First-principles data

| compound | space group | system | method | remark | result |
|---|---|---|---|---|---|
| hydroxylated α-phase Al2O3 (1-102) bearing 4.1/nm² terminal OH and 4.1/nm² bridging OH | - | ordered monolayer of the aminosilane C10H17NSi (O-H* + R-SiMe2(NMe2) → O-SiMe2R* + HNMe2, R = phenyl), 2.74 molecules per nm², 2 per cell | BEEF-vdW on rev-vdW-DF2 geometries | this kind of calculation missed its lab check; such changes were mostly too negative | surface-dipole contribution to the work function change on coating (vacuum-level step, no band bending) 0.12 eV |
| zinc orthostannate | P4_122, No. 91 | In replacing Sn | r²SCAN | - | minimum In–O interatomic distance in charge state +1 2.09 Å; displacement of In from the lattice site in charge state +1 0.31 Å; minimum In–O interatomic distance in charge state 0 2.11 Å; displacement of In from the lattice site in charge state 0 0.01 Å; minimum In–O interatomic distance in charge state -1 2.10 Å; displacement of In from the lattice site in charge state -1 0.04 Å |
| Sr-substituted polar orthorhombic HfO2 with Sr on 6.25% of cation sites and 3.12% of the O sites vacant to compensate it | - | (111) film at +2% biaxial strain, one quasi-random Hf30Sr2O62 cell, uniform polarization reversal with the polar and spacer layers swapping roles | HSE06 on r²SCAN+rVV10 geometries | not checked against measurements; the polar phase is strongly distorted | energy barrier for polarization reversal 45.5 meV per formula unit |
| uncoated rutile-phase SnO2(110) | - | ordered monolayer of the phosphonic acid C6H2F5O3P (R-PO(OH)2 → RPO3H* + H*, R = pentafluorophenyl, H* on a surface anion), 1.86 molecules per nm², 2 per cell | rev-vdW-DF2 | not checked against measurements; sensitive to the slab's thickness; protons moved, so the layer isn't quite the equation's product | reaction energy per molecule relative to the uncoated surface and gas-phase molecules (negative = favorable) -4.02 eV; energy change per unit area on reaction of the gas with the uncoated surface (negative if energy is released) -7.5 eV/nm² |
| rutile germanium dioxide | - | Ta replacing Ge, in its lowest form at each charge | DD-r²SCAN | not checked against measurements | ΔV_rel (q = +1, EF = EV) 7.5 Å3; Ω_rel for q = +1 with EF at the conduction-band minimum 15.9 Å3; change in formation energy per unit tensile biaxial strain in the (001) plane for charge state +1 with the Fermi level at the valence band maximum -137 meV/%; strain derivative of the defect formation energy under uniaxial tension along [100], charge state +1, Fermi level at the VBM -36 meV/% |
| Br-for-OH exchanged (6.9 nm⁻²) reconstructed amorphous InGaZnO4 with OH | - | recoil ejection of InBr from the surface, kick along the outward normal to the group InBr as a whole, which has 3 In-O and 2 In-Br bonds to the surface and whose In lies 1.83 Å below the highest atom, 1.16 nm² cell at 0 K | RPBE on r²SCAN geometries | not checked against measurements; a learned potential made the glass | E_removal (neutral InBr to infinite separation, unrelaxed) 4.71 eV |
| amorphous indium gallium zinc oxide with an atomic ratio of In:Ga:Zn = 2:1:3 | - | In atom (bonded to 6 O; to 5 O without the defect; 3.90 Å from the defect) at an O vacancy (charge +2; the missing O was bonded to 3 In and 1 Zn; nearest metals In at 2.3 Å, In at 2.3 Å, In at 2.4 Å, Zn at 2.8 Å and Zn at 3.3 Å) | HSE06 on r²SCAN geometries | such values missed their lab check, which had only other elements; a learned potential made the glass | ¹¹⁵In quadrupole coupling C_Q (eQV_zz/h) -212 MHz |
| fluorinated monoclinic HfO2(-111) with a surface F density of 18.3 × 10¹⁴ cm⁻² | - | C atom (bonded to N and 3 C; one of 2 alike) of intact adsorbed SiH2(NHtBu)2, coverage 0.76 per nm² | HSE06 ΔSCF on r²SCAN+rVV10 geometries | its lab check passed, but had no case like this; the surface is metastable, as it has a lower form; a bond of the surface opens | BE(C 1s) relative to E_vac of the surface prior to adsorption (single-line experimental calibration) 291.50 eV |
| adlayer of iPr-amd on Al/Cu-terminated η2-CuAl(001) (axes b < c < a) | - | 1.48 nm² cell, iPr-amd: N,N'-diisopropylacetamidinate | RPBE//rev-vdW-DF2 | not checked against measurements; at best metastable in rev-vdW-DF2; may be far too high, as forms that rebuild the surface were set aside | adlayer formation energy per adsorbate at 2.7 nm⁻², from CH4(g), NH3(g) and H2(g) 10.59 eV |
| zinc-blende ZnS | F-43m | Ag on Zn's site, net spin 2 μB at charge +1 and 1 μB at charge 0 | HISS | such values missed their lab check | effective harmonic phonon energy of the q = +1 potential energy curve in the +1/0 configuration coordinate diagram 15 meV; Franck–Condon shift dFC in charge state 0, from the geometry of charge state +1 0.26 eV; mean number of phonons emitted (Huang–Rhys factor) on relaxing in charge state 0 from the charge +1 geometry 12; effective harmonic phonon energy of the q = 0 potential energy curve in the +1/0 configuration coordinate diagram 18 meV; full width at half maximum of the emission band at 0 K for electron capture at charge +1 0.20 eV |
| HCOOH adsorbed on bare wurtzite ZnO(10-10) | - | coverage 0.75 per nm², reacted: split into CHO2 (on Zn) and H (on O), 1 O-H bond opened | rev-vdW-DF2//r²SCAN+rVV10 | other products may be lower | reactive adsorption energy relative to the gas-phase molecule (negative = exothermic) -2.10 eV |
| gaseous GaBr3(NCMe) | - | name: (acetonitrile)tribromogallium | G0W0@ωB97X-D3(BJ)//ωB97X-D3(BJ) | - | binding energy of occupied level 1, counted from the highest, with levels of like energy grouped 9.9 eV |